Within r2SCAN, LiB13C2 (Imma, #74) is found to have a phonon cutoff frequency of 1720 cm^-1, a frequency of the highest longitudinal optical (LO) mode at the Γ point of 1720 cm^-1, a mean vibrational frequency of 707 cm^-1, a θD (from mean phonon frequency) of 1355 K, a largest phonon band gap of 493 cm^-1 and a zero-point energy correction of 131.4 meV atom⁻¹.